Computed values

crystal & symmetry & system & measured & functional & result \\
\hline
intermetallic SrIn$_2$Al$_2$ & #44 & - & - & SevenNet-l3i5 (machine-learned potential) & formation energy -0.24 eV/atom \\
lanthanum lutetium chromium oxide (LaLuCr$_2$O$_6$) & #26 & - & - & PBE+U & lattice constant a 7.761 Å; lattice constant b 5.369 Å; lattice constant c 5.590 Å \\
tin platinum selenide (SnPt$_3$Se$_8$) & #12 & - & - & rev-vdW-DF2 & density of states within about 0.4 eV of the Fermi level 0.212 states/eV per atom \\
InNi2Sb & P-6m2 & - & - & vdW-DF-cx & volume 17.0 Å³/atom \\
tantalum niobium oxide (TaNbO$_5$) & #10 & (001) biaxial strain, ε = +0.75% & - & DFT (PBEsol) & volume 13.9 Å³/atom \\
cesium rubidium iron oxide (Cs$_2$RbFeO$_3$) & #198 & - & - & PBE+U & formation energy -1.49 eV/atom \\
PbVNAs & #156 & - & - & DFT-LDA & density of states within about 0.2 eV of the Fermi level 0.562 states/eV per atom; mean Fermi velocity 5.348 10⁵ m/s; spin polarisation near the Fermi level 20.19 %; largest spin moment on one atom 1.134 μB \\
intermetallic Ti$_2$MoNbRu$_4$ & #47 & - & - & DFT (PBE) & longest distance from Nb to its first shell of neighbours 3.252 Å \\
intermetallic MnPtNi$_6$ & #123 & with the lattice vectors of MnCoNi$_6$ & - & vdW-DF-C09 & magnetic moment 0.65 μB/atom \\
Nb2CN & Cmmm & +2.25% shear strain between [010] and [001] & - & MS2 & density of states within about 0.4 eV of the Fermi level 0.383 states/eV per atom \\
zinc selenide (ZnSe) & #186 & with the lattice vectors of ZnS & unstrained ZnSe (F-43m): shear modulus 29.1 GPa, Young's modulus 70.3 GPa (polycrystal, CVD) & PET-MAD-S 1.6 (machine-learned potential) & shear modulus (Hill average) 25.31 GPa; Young's modulus (Hill average) 70.90 GPa; elastic constant C11 152.7 GPa; elastic constant C12 103.9 GPa; elastic constant C13 94.25 GPa; elastic constant C33 182.8 GPa \\
yttrium lutetium oxide (YLuO$_3$) & #156 & - & - & DFT (PBEsol) & formation energy -3.59 eV/atom \\
monoclinic InSe & - & - & - & DFT-LDA & volume 24.9 Å³/atom \\
CuAu-I ordered In$_{0.5}$Ga$_{0.5}$As & #115 & ε_[110] = +1%, uniaxial & - & DFT (PBE) & energy relative to the unstrained cell 0.437 meV/atom; uniaxial stress, positive in tension 0.534 GPa \\
nickel silver germanide (Ni$_2$AgGe) & #225 & - & - & DFT (PBEsol) & volume 12.7 Å³/atom \\
ruthenium arsenide (RuAs$_2$) & #58 & with the lattice vectors of FeAs$_2$ & - & HSEsol & calculated smallest direct gap 1.610 eV \\